Calculated properties

Compound, Space group, System, Method, Theoretical smallest valence-to-conduction band gap at the same k-point [eV]
cubic BeCd₃S₄ (beryllium cadmium sulfide), "P4̄3m, cubic", in the BeZn₃S₄ lattice, HSE06, 3.463